Simulation summary

r2SCAN meta-GGA run on tetragonal GeO₂, point defect Cuᵢ, at the energy minimum of the migration path (remark: the supercell may bias an open shell's anisotropy; not checked against measurements) finished: min eig(P_ij), elastic dipole tensor, q = +2, E_F − E_VBM = 0 (positive for expansion) = 10.8 eV, P_2 (principal elastic dipole components ordered P_1 ≤ P_2 ≤ P_3, positive = expansive), q = +2, E_F = E_VBM = 21.6 eV, P_max(q = +2, E_F = E_VBM), largest eigenvalue of the elastic dipole tensor (positive = expansion) = 29.6 eV
r2SCAN meta-GGA run on 4H-SiC in P6₃mc, #186, P_C–V_C complex, lowest-energy configuration for each charge state (remark: not checked against measurements) finished: min eig(P_ij), elastic dipole tensor, q = +1, E_F − E_VBM = 0 (positive for expansion) = 5.2 eV, P_2 (principal elastic dipole components ordered P_1 ≤ P_2 ≤ P_3, positive = expansive), q = +1, E_F = E_VBM = 5.4 eV, P_max(q = +1, E_F = E_VBM), largest eigenvalue of the elastic dipole tensor (positive = expansion) = 30.2 eV
HSE06 hybrid DFT run on β-Si₃N₄ in P6₃/m, #176, Hᵢ–Hᵢ complex, lowest-energy configuration for each charge state (remark: the pair may not be bound; not checked against measurements) finished: min eig(P_ij), elastic dipole tensor, q = +2, E_F − E_VBM = 0 (positive for expansion) = 4.0 eV, P_2 (principal elastic dipole components ordered P_1 ≤ P_2 ≤ P_3, positive = expansive), q = +2, E_F = E_VBM = 9.0 eV, P_max(q = +2, E_F = E_VBM), largest eigenvalue of the elastic dipole tensor (positive = expansion) = 9.0 eV
DD-r2SCAN run on α-quartz SiO₂ in P3₂21, #154, P_Si–Oᵢ complex, lowest-energy configuration for each charge state (remark: not checked against measurements) finished: min eig(P_ij), elastic dipole tensor, q = -1, E_F − E_VBM = 0 (positive for expansion) = -3.5 eV, P_2 (principal elastic dipole components ordered P_1 ≤ P_2 ≤ P_3, positive = expansive), q = -1, E_F = E_VBM = 6.5 eV, P_max(q = -1, E_F = E_VBM), largest eigenvalue of the elastic dipole tensor (positive = expansion) = 7.6 eV